Computed values

MS2 run on B1 N2 Na3 in No. 14, Hg replacing B (HgB), 1 in 4 finished: net spin magnetic moment per cell = 1.001 μ_B, highest spin moment of any atom = 0.369 μ_B
r2SCAN meta-GGA run on O2 Si1 in No. 33, neutral Cu interstitial defect (Cu_i), 24-atom cell finished: net spin magnetic moment per cell = 1 μ_B, highest spin moment of any atom = 0.243 μ_B
PBE+D3(BJ) run on C1 Si1 in No. 119, B replacing C (BC), under +0.5% of biaxial strain in the (001) plane, 6.25% B (remark: doubtful) finished: net spin magnetic moment per cell = 0.130 μ_B, highest spin moment of any atom = 0.019 μ_B
BLYP run on Cd3 Hg3 S1 Se2 Te3 in No. 8, neutral Te-on-Hg antisite defect (TeHg) (site 2 of 2), 36-atom cell (remark: doubtful) finished: net spin magnetic moment per cell = 0.136 μ_B, highest spin moment of any atom = 0.033 μ_B
r2SCAN meta-GGA run on S1 Zn1 in No. 160, Ag replacing Zn (AgZn) (site 3 of 4), 1 in 16 (remark: doubtful: the moment doesn't fit the electron count, so bands are partly filled on this k-mesh) finished: net spin magnetic moment per cell = 0.778 μ_B, highest spin moment of any atom = 0.154 μ_B
PBEsol+U run on O4 Ti1 Zn2 in No. 91, neutral Ti vacancy defect (VTi), 28-atom cell (remark: doubtful) finished: net spin magnetic moment per cell = 4 μ_B
PBE+D3 run on InGa3N4 in Amm2, neutral In vacancy, under -0.5% of biaxial strain in the (010) plane ({110} on the underlying cubic axes), 32-atom cell finished: net spin magnetic moment per cell = 3 μ_B, highest spin moment of any atom = 0.621 μ_B
DFT (PBE) run on Cl3 Co1 Cs1 in No. 194, Ga replacing Co (GaCo), 1 in 6 finished: net spin magnetic moment per cell = 14 μ_B, highest spin moment of any atom = 2.471 μ_B
DFT (PBEsol) run on cassiterite (SnO2), neutral Sn vacancy defect (VSn), 24-atom cell finished: net spin magnetic moment per cell = 3.989 μ_B, highest spin moment of any atom = 0.563 μ_B
DFT (PBE) run on Mg2 N2 Sr1 in No. 164, neutral interstitial Sr (Sr_i), 30-atom cell (remark: doubtful: the moment doesn't fit the electron count, so bands are partly filled on this k-mesh) finished: net spin magnetic moment per cell = 0.939 μ_B, highest spin moment of any atom = 0.037 μ_B
DFT (PBE) run on Co4 Fe2 In1 Sb1 in No. 166, Hg replacing In (HgIn), 1 in 4 finished: net spin magnetic moment per cell = 45.44 μ_B, highest spin moment of any atom = 2.964 μ_B
PBE+D3(BJ) run on ordered Ga0.8Al0.2N in No. 82, C replacing N (CN) (next to 4 Ga), 1 in 15 (remark: doubtful: the moment doesn't fit the electron count, so bands are partly filled on this k-mesh) finished: net spin magnetic moment per cell = 0.777 μ_B, highest spin moment of any atom = 0.096 μ_B
DFT (PBEsol) run on rocksalt NaI, neutral F interstitial defect (F_i), 32-atom cell (remark: doubtful: the moment doesn't fit the electron count, so bands are partly filled on this k-mesh) finished: net spin magnetic moment per cell = 0.819 μ_B, highest spin moment of any atom = 0.059 μ_B
r2SCAN meta-GGA run on Ga1 In1 O6 Zn3 in No. 160, Cd replacing In (CdIn), 1 in 4 (remark: doubtful: the moment doesn't fit the electron count, so bands are partly filled on this k-mesh) finished: net spin magnetic moment per cell = 0.888 μ_B, highest spin moment of any atom = 0.115 μ_B
HSE06 hybrid DFT run on Zr2TiSe6, neutral Zr vacancy in a sheet, 36-atom cell (remark: doubtful) finished: net spin magnetic moment per cell = 0.000 μ_B
r2SCAN meta-GGA run on ordered In0.5Al1.5O3 in No. 146, N replacing O (NO) (4-fold site), 16.7% N finished: net spin magnetic moment per cell = 1 μ_B, highest spin moment of any atom = 0.561 μ_B
r²SCAN+D4 run on In2 La1 N3 in No. 164, neutral interstitial N (N_i), 24-atom cell (remark: doubtful) finished: net spin magnetic moment per cell = 0.918 μ_B
DFT (PBEsol) run on TiO2 in P6422, F substituting for O, 16.7% F finished: net spin magnetic moment per cell = 1 μ_B, highest spin moment of any atom = 0.252 μ_B
rev-vdW-DF2 run on Mn2 Mo1 Si1 in No. 225, neutral Si vacancy defect (VSi), 32-atom cell finished: net spin magnetic moment per cell = 3.843 μ_B, highest spin moment of any atom = 0.381 μ_B
DFT (PBEsol) run on Al3 Ga3 P1 Sb5 in No. 156, neutral Al vacancy defect (VAl) (site 1 of 3), 36-atom cell (remark: doubtful: the moment doesn't fit the electron count, so bands are partly filled on this k-mesh) finished: net spin magnetic moment per cell = 0.634 μ_B, highest spin moment of any atom = 0.122 μ_B
rev-vdW-DF2 run on Mo1 Se1 Te1 in No. 187, Nb replacing Mo (NbMo) (next to 3 Se and 3 Te), 8.33% Nb (remark: doubtful) finished: net spin magnetic moment per cell = 0.235 μ_B, highest spin moment of any atom = 0.051 μ_B
PBE+D3(BJ) run on Ga2 In1 Sb3 in No. 156, neutral Sb vacancy defect (VSb) (next to 1 Ga and 3 In), 24-atom cell (remark: doubtful: the moment doesn't fit the electron count, so bands are partly filled on this k-mesh) finished: net spin magnetic moment per cell = 0.610 μ_B, highest spin moment of any atom = 0.053 μ_B
DFT (PBEsol) run on O4 Si1 Ti1 in No. 3, Al replacing Si (AlSi) (site 2 of 2), 1 in 6 finished: net spin magnetic moment per cell = 1 μ_B, highest spin moment of any atom = 0.125 μ_B
WC run on spinel ZnGa2O4 in Fd-3m, neutral Ga vacancy, 28-atom cell finished: net spin magnetic moment per cell = 3 μ_B, highest spin moment of any atom = 0.434 μ_B